DFT results

| crystal | theory | remark | relative energy of the lower-edge step site (terrace = 0) [eV] |
|---|---|---|---|
| isolated Mo adatom at the A step of stepped Cu(111) (square microfacet) | RPBE | the adatom is metastable, as it's lower once it enters or rearranges the surface | -0.715 |
| single Rh adatom at a B-type step on Rh(111) with 50% Ge in the edge row, at every other site | DFT-PBEsol | the adatom is metastable, as it's lower once it enters or rearranges the surface; the added element's arrangement is assumed | -0.986 |
| a single Ir adatom at a B step (with a triangular microfacet), with In in every second site of its edge, of Ir(111) | r2SCAN+rVV10 | the adatom is metastable, as it's lower once it enters or rearranges the surface; the added element's arrangement is assumed | -1.115 |